caesium hexafluoroiridate(IV) (Cs2IrF6) (Fm-3m, No. 225), neutral point defect V_Cs, 36-atom cell, from the pure elements; DFT (LDA) (remark: doubtful: it includes the strain energy of another functional's geometry); defect formation energy 5.3 eV
Cs2V5O13 (I4mm); DFT-HSE06 (remark: doubtful); theoretical largest gap near EF 2.212 eV
Ti2NiAs (P-1, No. 2), point defect Pb_As, 1 in 8; DFT (LDA) (remark: doubtful: it includes the strain energy of another functional's geometry); substitution energy 3.0 eV
Hf2VS4Se2 (C2/m, No. 12), 2D slab, 1 layer; HSE06+D3(BJ) (remark: doubtful); electron affinity 5.6 eV
V7Cr (I4/mmm, No. 139); DFT-PBEsol; formation energy per atom 0.0 eV/atom
CoCrAs2(010) surface (Pmn2_1, No. 31), 10.7 Å film; DFT-PBEsol; surface energy per unit area 2.0 J m⁻²
Ca3Co4Ga2(001) surface (C2/m, No. 12), 7.7 Å film; PET-OMat-S (machine-learned potential); surface energy per unit area 1.0 J m⁻²
YMnRuC2 (I-4m2, No. 119), neutral point defect V_Ru, 25-atom cell; DFT-r2SCAN (remark: doubtful: it relaxed to a cell whose proportions differ from the given one's by over 8%); average DOS within approximately ±0.4 eV of the Fermi level 0.446 states/eV per atom; degree of spin polarisation around EF -3.44 %; total spin magnetic moment of the cell 11.41 μ_B; largest atomic spin magnetic moment 2.533 μ_B
MgZr4Cu (P4/mmm); r2SCAN+SOC; average DOS within approximately ±0.4 eV of the Fermi level 0.781 states/eV per atom
Au2FeCoF12 (P-1, No. 2); r2SCAN+rVV10; net magnetization 0.6 Bohr magnetons per atom
HfPdNiAl(11-20) surface (P-3m1, No. 164), 10.4 Å film; MACE-MPA-0 (machine-learned potential); surface energy per unit area 1.7 J m⁻²
Zr5NbC6 (C2/m), neutral B interstitial, 36-atom cell; rev-vdW-DF2; average DOS within approximately ±0.4 eV of the Fermi level 0.234 states/eV per atom
BaH2O7Cl2 (C2/c, No. 15), point defect Se_Cl, 1 in 4; AM05; total spin magnetic moment of the cell 1 μ_B; largest atomic spin magnetic moment 0.195 μ_B
ScHf2Zn9 (C2/m, No. 12); SevenNet-0 (machine-learned potential); bulk elastic modulus 96 GPa
Mn2NiO8 (P-3, No. 147); rVV10; bulk elastic modulus 27 GPa
Nb3WMo2(001) surface (Imma, No. 74), 13.6 Å film; PET-OMAD-S (machine-learned potential); surface energy per unit area 2.8 J m⁻²
LaFI2 (P6_3/mmc, No. 194), 2D slab, 1 layer; HSE06+D3; electron affinity 3.3 eV
Rb2TeBr4I2 (I4/m), neutral I vacancy, 36-atom cell; DFT-PBEsol; total spin magnetic moment of the cell 1 μ_B; largest atomic spin magnetic moment 0.319 μ_B
FeNi2 (I4/mmm, No. 139); DFT-PBEsol; cell parameter a 2.477 Å; lattice constant c 10.41 Å; crystal density 9.008 g/cc; mean nearest-neighbour distance 2.463 Å; closest atom–atom distance 2.463 Å; vs experiment: FeNi2 (awaruite, Pm-3m): density 8.1 g/cm³ (natural mineral, specific gravity, minor Co, S and SiO2)
Sr2TeBr2 (R-3m, No. 166); DFT-r2SCAN (remark: doubtful: it includes the strain energy of another functional's geometry); formation energy per atom -2.3 eV/atom
Te2O3F2 (P-1), P substituting for O (site 3 of 3), 1 in 12; HSE06+D3; theoretical largest gap near EF 1.951 eV; theoretical energy of the lowest unoccupied state relative to the highest occupied state 1.951 eV; total spin magnetic moment of the cell 1 μ_B; largest atomic spin magnetic moment 0.407 μ_B
W3ReSe8 (Imm2, No. 44), point defect S_Se (site 4 of 4), 1 in 16; GFN1-xTB (tight binding); average DOS within approximately ±0.4 eV of the Fermi level 0.201 states/eV per atom
La2Rh4Ge3Si (P-4m2, No. 115); vdW-DF3-opt2; average DOS within approximately ±0.4 eV of the Fermi level 0.620 states/eV per atom
HfFe4Ge2 (P4_2/mnm, No. 136), neutral point defect V_Fe, 28-atom cell, from the pure elements; r2SCAN+rVV10 (remark: doubtful: it includes the strain energy of another functional's geometry); defect formation energy 0.7 eV